DFT results

With DFT-HSE06, we obtain for alpha-TiY2O5 a theoretical band gap of 5.25 eV. Calculations on Pd2TlSe3 (P-3m1) with DFT-r2SCAN yield a volumetric mass density of 7.66 g/cm^3, an E_compound − E_competing phases of -44 meV atom⁻¹ and a cohesive energy (E_coh) of 3.43 eV atom⁻¹. In experiments on Mg2SiO4 (Pnma), the thermal conductivity is 5.03 W/(m K) (forsterite, 293 K). With Boltzmann equation in r2SCAN+rVV10, we obtain for forsterite (Mg2SiO4) a fractional contribution of intermode tunnelling to κ_ph at room temperature from the phonon Boltzmann equation in r2SCAN of 4.40 %, a ratio of largest to smallest principal lattice thermal conductivity at room temperature from the phonon Boltzmann equation at the r²SCAN level of 2.08, a lowest directional κ_L at room temperature (r2SCAN, phonon BTE) of 7.31 W/m·K, an average phonon linewidth-to-frequency ratio at room temperature from the Boltzmann transport equation with r2SCAN of 1.10 % and a direction-averaged lattice thermal conductivity κ_L at room temperature from dispersion-corrected r2SCAN of 11.9 W/m·K. With DFT-HSE06, we obtain for W3Sb2O12 (P21/c) an electronic part of the relative permittivity (ε_el) of 3.89, a frequency of the lowest-lying optic mode at the zone centre of 37 cm^-1 and a max. Gamma-point phonon frequency (incl. LO/TO splitting) of 1028 cm^-1. Calculations on Cs2Se3 (Cmc21) with r2SCANh yield a net magnetization of 0.00 μB/atom. With DFT-r2SCAN, we obtain for the (1 0 0) facet of ordered Mg0.8Zn0.2Se (P21) a specific surface energy of 0.47 J m⁻². With r2SCAN+DMFT at 600 K with a fixed double counting, paramagnetic, from the conductivity under 0.5 eV, we obtain for Fe5Co3 (Im-3m) a DMFT plasma frequency from the optical conductivity below 0.5 eV of 5.34 eV. With r2SCAN+U, we obtain for MoGd2O6 (I41/acd) a volumetric mass density of 7.00 g/cm^3 and an E_compound − E_competing phases of 11 meV atom⁻¹. Calculations on Rb3TaO8 (I-42m) with DFT-r2SCAN yield an optical dielectric constant calculated with r2SCAN of 2.61. Calculations on Sn2O9P2 (C2/m) with DD-r2SCANH with spin-orbit coupling yield a theoretical band gap of 6.41 eV. With r2SCAN+rVV10, we obtain for the (0 0 1) facet of KLaSiC4N8 (P21212) an E_vac − E_VBM of 6.40 eV. Calculations on Nb2S (C2/m) with DFT-r2SCAN yield an enthalpy of formation of -0.78 eV atom⁻¹. With DFT-r2SCAN, we obtain for AlSiCN (Pmn21) (temperature: 300) a LTC in the direction of easiest heat flow at room temperature from the phonon Boltzmann equation at the r2SCAN level of 294.25 W/m·K, an isotopically pure average lattice thermal conductivity at room temperature (r2SCAN, BTE) of 262.00 W/m·K, a four-phonon scattering fraction for heat-carrying modes at room temperature from the Boltzmann transport equation with r2SCAN of 1.5 %, a Λ_50 at room temperature (phonon BTE, r2SCAN) of 443.3 nm, a r2SCAN-BTE κ_l ∥ a at room temperature of 294.25 W/m·K and a κ_ph(300 K) parallel to b from the Peierls–Boltzmann equation at the r²SCAN level of 237.46 W/m·K. With Boltzmann equation in PET-MAD, on a structure that the potential relaxed and DFT didn't, we obtain for GePN3 (P21) (temperature: 300) a proportion of lattice thermal conductivity due to interband phonon tunnelling at room temperature (Boltzmann transport, machine-learned interatomic potential) of 0.15 %, a fraction of the scattering of heat-carrying phonons arising from four-phonon (4ph) processes at room temperature in a Boltzmann transport calculation with a machine learning interatomic potential (MLIP) of 3.9 %, a phonon mean-free-path at a normalised accumulated thermal conductivity of 0.5 at room temperature (Peierls–Boltzmann equation, ML interatomic potential) of 261.7 nm, a lattice contribution to the a-axis thermal conductivity at room temperature (MLFF + BTE) of 51.85 W/m·K, a b-axis lattice thermal conductivity at room temperature (machine-learned interatomic potential, phonon BTE) of 54.40 W/m·K and a c-axis κ_lat at room temperature from Boltzmann transport with a machine-learned force field of 44.50 W/m·K. Calculations on SnInAgSe4 (I-4) with r2SCAN+rVV10 yield a static dielectric constant of 10.9. Calculations on Zn2Er (Imma) with r2SCAN, for the best-conducting or the mean polarisation (remark: above a zero of ε1 at 2.48 eV that is too damped to count) yield a lowest plasmon energy for the electric field along the most conductive direction or averaged over directions of 13.53 eV.